First-principles data

At the r2SCAN+rVV10//rev-vdW-DF2 level, CH2CC adsorbed on Si-terminated CoSi2(111) (remark: the same calculation in rev-vdW-DF2 missed its lab check) shows a formation energy referenced to gas-phase CH$_{4}$ and H$_{2}$ of 4.68 eV.
According to r2SCAN+rVV10//rev-vdW-DF2, W(110) with adsorbed W(CH$_{3}$)$_{5}$ (remark: the same calculation in rev-vdW-DF2 missed its lab check; some starts fell apart, so it may be short-lived) has a formation energy relative to W(s), CH$_{4}$(g) and H$_{2}$(g) of 2.15 eV.
At the r2SCAN+rVV10//rev-vdW-DF2 level, Al(Me-amd)Cl adsorbed on Al/Ni-terminated NiAl(110) (Me-amd: N,N'-dimethylacetamidinate) (remark: the same calculation in rev-vdW-DF2 missed its lab check) shows a formation energy w.r.t. Al(s) + CH$_{4}$(g) + NH$_{3}$(g) + HCl(g) + H$_{2}$(g) of 1.05 eV.
According to rev-vdW-DF2, Ta(NH$_{2}$)(HI)I adsorbed on the nitrogen-terminated (10-11) face of epsilon-phase TaN (remark: this method missed its lab check; some starts fell apart, so it may be short-lived) has a formation energy taking Ta(s), HI(g), NH$_{3}$(g) and H$_{2}$(g) as the reference states of -3.94 eV.
At the RPBE//rev-vdW-DF2 level, Ru(10-15) with adsorbed CH$_{3}$C(CH$_{3}$)CH$_{3}$ (remark: the same calculation in rev-vdW-DF2 missed its lab check) shows a formation energy referenced to gas-phase CH$_{4}$ and H$_{2}$ of 3.16 eV.
According to HSE06, oxygen interstitial in melt-quenched amorphous InGaZnO$_{4}$ (270 K/ps) (at a site where it rests at charge 0 as a peroxide ion, with O bonded to In at 2.18 Å, In at 2.21 Å, and O bonded to In at 2.11 Å, Fermi level at the conduction band minimum, against ½O2) (remark: a learned potential made the glass; not checked against measurements, and a related check on crystals missed; one site in one model) has a formation energy in charge state 0 of 0.92 eV and a formation energy in charge state -2 of -0.83 eV.
At the r2SCAN+rVV10//rev-vdW-DF2 level, Cu(CF3C(O)CC(CF3)O)(hfac) adsorbed on Cu(111) (hfac: hexafluoroacetylacetonate) (remark: the same calculation in rev-vdW-DF2 missed its lab check) shows a formation energy w.r.t. Cu(s) + H$_{2}$O(g) + CH$_{4}$(g) + HF(g) + H$_{2}$(g) of 20.27 eV.
At the DD-PBE0 level, N on O's site in amorphous Ga2O3 (at an O site originally bonded to Ga at 1.85 Å, Ga at 1.85 Å, Ga at 1.96 Å, Fermi level at the conduction band minimum, against ½N2 and ½O2) (remark: a learned potential made the glass; not checked against measurements, and a related check on crystals missed; a single hole may be bound too weakly; one site in one model) shows a formation energy in charge state 0 of 5.04 eV.
According to HISS, N occupying the oxygen site in amorphous 1:4:1 In-Ga-Zn oxide (at an O site originally bonded to Ga at 1.82 Å, Ga at 1.83 Å, Zn at 2.02 Å, Fermi level at the conduction band minimum, against ½N2 and ½O2) (remark: a learned potential made the glass; not checked against measurements, and a related check on crystals missed; one site in one model; includes a lasting rearrangement of the glass) has a formation energy in charge state +1 of 6.22 eV.
At the optB88-vdW//rev-vdW-DF2 level, Rh(CH$_{2}$CHCH)(CO)$_{2}$ adsorbed on Rh(111) with an O precoverage of 9.9 nm⁻² (1.01 nm² cell) (remark: the same calculation in rev-vdW-DF2 missed its lab check on clean surfaces; the layer rearranges into a higher form than its reference, and a lower one may exist; the search may have missed a lower arrangement of the layer) shows a formation energy taking Rh(s), CH$_{4}$(g), H$_{2}$O(g) and H$_{2}$(g) as the reference states of 7.00 eV.
According to RPBE//rev-vdW-DF2, atomic N adsorbed on Si-terminated MnP-type RhSi(011) (axes b < a < c) (remark: the same calculation in rev-vdW-DF2 missed its lab check) has a formation energy referenced to gas-phase NH$_{3}$ and H$_{2}$ of 1.82 eV.
At the rev-vdW-DF2 level, CHNH$_{2}$ on Si-terminated Mo$_{3}$Si(110) (remark: this method missed its lab check) shows a formation energy (gas-phase references: CH$_{4}$, NH$_{3}$, H$_{2}$) of 0.81 eV.